| Crystal | Symmetry | System | Functional | Remark | Result | observed |
|---|---|---|---|---|---|---|
| BaSr₂O₃ | P-3m1, #164 | - | PBE | - | theoretical widest band gap in the vicinity of the Fermi level 2.726 eV; theoretical gap between the highest occupied and lowest unoccupied levels 2.726 eV | - |
| NaAgTa₂S₆ | C2/m, #12 | - | PBE | - | a-axis length 14.56 Å; b-axis length 3.409 Å; c-axis length 7.857 Å | - |
| Ta2Si | I4/mcm | (101) surface, 3.9 Å film | PET-OMAD-S (machine-learned potential) | - | surface energy σ 2.64 J/m2 | - |
| ScTaB4 | Pmmm | neutral H interstitial, 24-atom cell | PW91 | - | density of states within about 0.4 eV of the Fermi energy 0.140 states/eV per atom | - |
| ZrSiO₄ (zirconium orthosilicate) | F-43m, #216 | (1 1 0) slab, 11.7 Å film | PBE+D2 | - | theoretical min. direct gap 1.006 eV | - |
| In3Ga2AlP6 | P3m1 | - | PET-MAD-S 1.6 (machine-learned potential) | - | G_VRH 37.94 GPa; Young's modulus E in the Hill approximation 96.60 GPa; second-order elastic constant C11 127.1 GPa; second-order elastic constant C12 45.77 GPa; second-order elastic constant C13 37.02 GPa; second-order elastic constant C33 144.7 GPa | - |
| Zn2SSe | R3m | (11-20) surface, 7.8 Å film | PBEsol | - | ionisation energy 5.87 eV | - |
| GaAl₆P₅As₂ | R3m, #160 | silicon atom occupying an arsenic lattice site (SiAs) (next to 4 Al), 1 in 6 | PBE | - | a-axis length 3.929 Å; c-axis length 67.89 Å; mean dopant–neighbour distance over the 4 closest atoms 2.435 Å; relative change in volume per atom 0.049 % | - |
| ferroelectric LN | - | (11-20) slab, 5.1 Å film | r2SCAN | - | conduction band minimum below the vacuum level 2.58 eV | LiNbO3 (R3c): electron affinity 1.5 eV |
| MgBeO2 | P3m1 | (11-20) surface, 7.5 Å film | PBE | - | theoretical band gap Eg 3.43 eV | - |
| Sr₃Ti₂SnO₉ | P4/mmm, #123 | nitrogen atom occupying an oxygen lattice site (NO) (site 1 of 4), 1 in 18 | PBE | - | a-axis length 4.010 Å; c-axis length 12.01 Å; mean dopant–neighbour distance over the 2 closest atoms 2.026 Å; relative change in volume per atom 0.711 % | - |
| Hf₇TiC₄N₄ | Pmm2, #25 | neutral carbon vacancy defect (VC) (next to 4 Hf and 2 Ti), 32-atom cell, from the pure elements | MACE-MPA-0 (machine-learned potential) | - | E_form 1.96 eV | - |
| CrMo₃C₂N₂ | P-3m1, #164 | (11-20) slab, 4.2 Å film | LDA | - | work function Φ 4.52 eV | - |
| Ta₂W₄C₅N | Cm, #8 | - | PBEsol | - | density of states within about 0.4 eV of the Fermi energy 0.331 states/eV per atom; E_mix (ref. TaW₂N₃ and TaW₂C₃, both Amm2) -55.73 meV per atom | - |
| Ni2Ga3 | P-3m1 | (0001) surface, 9.9 Å film | PBE | - | density of states within about 0.2 eV of the Fermi energy 0.368 states/eV per atom | - |
| MoSi4C5 | P3m1 | neutral Mo-on-Si antisite (site 2 of 4), 40-atom cell | PBEsol | - | mean outward NN displacement Δr around the defect 0.093 Å; max. displacement of host atoms 0.107 Å | - |
| anatase titania | I4₁/amd, #141 | (1 1 0) slab, 6.7 Å film | PBEsol | - | theoretical min. direct gap 2.230 eV | bulk TiO2 (anatase, I41/amd): smallest direct gap 3.5 eV |
| Li₂PdAl | F-43m, #216 | (1 1 0) slab, 8.6 Å film | PBE | - | average distance from each atom to its closest neighbor 2.555 Å; film thickness t from the outermost nuclear positions 6.774 Å; shortest interatomic contact 2.478 Å | - |
| FeCo₃PtNi₃ | P-4m2, #115 | manganese atom occupying a cobalt lattice site (MnCo) (next to 4 Co, 4 Ni and 4 Pt), 1 in 12 | PBEsol | - | energy of substitution -0.07 eV | - |
| Ta₂Mo₂SSe₇ | P3m1, #156 | neutral molybdenum vacancy defect (VMo) (site 2 of 2), 36-atom cell | PBEsol | - | density of states within about 0.4 eV of the Fermi energy 0.611 states/eV per atom | - |
| Ba₃SrF₄I₄ | - | two-dimensional crystal | r2SCAN | doubtful: the cell and its end members may not have kept one structure | ΔE_mix vs. isostructural 2D SrFI and 2D BaFI 7.687 meV per atom | - |
| BiSb₃Te₆ | Cm, #8 | two-dimensional crystal, 2 layers | LDA | - | ionisation energy 5.04 eV | - |
| SnPtS₂Se₂ | C2/m, #12 | two-dimensional crystal, 1 layer | r2SCAN | - | conduction band minimum below the vacuum level 4.83 eV | - |
| Pd₂AuAgCu₂Sn₂ | Pm, #6 | - | PET-OMAD-S (machine-learned potential) | - | mean atomic volume 16.0 A^3/atom | - |
| FeCoNi2 | Pmmm | (110) surface, 8.0 Å film | PW91 | - | density of states within about 0.2 eV of the Fermi energy 0.879 states/eV per atom; spin polarization near the Fermi level -65.28 %; largest atomic spin magnetic moment 2.915 μ_B | - |
| ThNi₂B₂C | Fmmm, #69 | - | SevenNet-0 (machine-learned potential) | - | mean atomic volume 11.6 A^3/atom | - |
| BaPtSb | P-6m2 | Fe substituting for Pt, 1 in 8 | r2SCAN | - | density of states within about 0.4 eV of the Fermi energy 0.478 states/eV per atom; spin polarization near the Fermi level -7.13 %; net magnetic moment of the simulation cell (spin only) 3.614 μ_B; largest atomic spin magnetic moment 3.091 μ_B | - |
| TaMoSe4 | P-6m2 | neutral O interstitial, 24-atom cell | PBE+D3(BJ) | - | density of states within about 0.4 eV of the Fermi energy 0.221 states/eV per atom | - |
| SnGeO₄ | P2/c, #13 | (0 0 1) slab, 7.6 Å film | HSE06 | - | conduction band minimum below the vacuum level 6.26 eV | - |
| LaNi₄Pt | Cmmm, #65 | - | PBE | - | volumetric mass density 10.32 g/cm^3; average distance from each atom to its closest neighbor 2.550 Å; a-axis length 4.953 Å; b-axis length 9.127 Å; c-axis length 4.048 Å; mean bond length at the Ni site for 6-fold coordination 2.484 Å | - |
| TiIrO4 | Cmmm | (010) surface, 12.9 Å film | RPBE | doubtful: it includes the strain energy of another functional's geometry | surface energy σ 0.63 J/m2 | - |
| LaPd₂Sb₂ | P4/nmm, #129 | (1 0 0) slab, 9.4 Å film | r2SCAN | doubtful: the average over energy may be far from the value at the Fermi level itself, and can even change the other way | density of states within about 0.2 eV of the Fermi energy 0.486 states/eV per atom | - |